At the r²SCAN+rVV10 level, a complex of substitutional manganese on the titanium site and one oxygen vacancy at a (100) 180° domain wall in tetragonal PbTiO₃ (with a and b clamped to SrTiO3, charge 0, defect at (0.5, 0.5, 0.5) and (0.5, 0, 0.5) of the non-polar parent's cell, one defect per 65 Å² of wall) shows a shortest bond length of Mn at its most favourable position at the domain wall of 2.01 angstrom, a Bader charge on Mn at the lowest-energy domain-wall site of 1.49 e, a magnetic moment of Mn (at its best place at the wall) of 4.37 μB, a minimum bond length at Mn in the domain where the defect is lowest in energy of 2.02 angstrom, a Q_B(Mn), lower-energy domain of 1.48 e and a magnetic moment of Mn (in its preferred domain) of 4.36 μB.